Calculated properties

Calculations on gaseous MnCl with ωB97M-V//PBE0-D3(BJ) yield an energy of the broken-symmetry quintet relative to the septet of 21.3 kJ/mol.